Q: What does RPBE at r2SCAN's lattice give for a B-for-Si substitution complexed with a B-for-Si substitution in 3C-SiC (3C polytype, charge 0, Cs symmetry)?
A: The minimum B-C bond distance at the defect site is 1.610 Å and the ⟨d(B–C)⟩ (3 neighbors, defect B with the larger minimum B–C distance) is 1.637 Å.